HSE06 gives an O atom (bonded to 1 H at 1.00 Å and 2 Ga at 1.80 to 2.00 Å; bonded to the added H; 2.4 Å into the amorphous InGaZnO4 from the interface) at an O vacancy with added 2 H (charge +4; 1.9 Å into the amorphous InGaZnO4 from the interface) in a stack of all-amorphous Al<sub>2</sub>O<sub>3</sub>-on-InGaZnO<sub>4</sub> stack (remark: one small model of the interface; includes a wider rearrangement of the stack; atoms move off their sites; the passivant doesn't stay bonded at the defect) an intrinsic-atomic-orbital (IAO) charge of O (ground state) of -0.72 e.